DFT results

Compound & Symmetry & Case & Method & E_vac − E_F [eV] \\
\hline
Fe3Pt2Pd & P4/mmm & (110) surface, 7.6 Å film & MS-PBEl & 4.75 \\